Simulation summary

DFT-r2SCAN gives ordered Hg$_{0.25}$Zn$_{0.75}$S (Pmn2$_1$) (remark: no self-trapped carrier was found) a hole self-trapping energy of 0.00 eV. r2SCAN+rVV10 gives LiTl2In3F12 (P21/c) a hole self-trapping energy of 1.47 eV and a position of the hole polaron level relative to the valence band edge of 3.03 eV. DFT-r2SCAN gives Cs$_8$(NO$_2$)(N$_3$)$_7$ (Pmm2) a hole self-trapping energy of 1.47 eV and a position of the hole polaron level relative to the valence band edge of 2.99 eV. DFT-r2SCAN predicts that NaAlSiO$_4$ (I$\bar{4}$) has a hole self-trapping energy of 1.21 eV, a position of the hole polaron level relative to the valence band edge of 2.67 eV and a depth of the self-trapped hole level on O of 2.67 eV.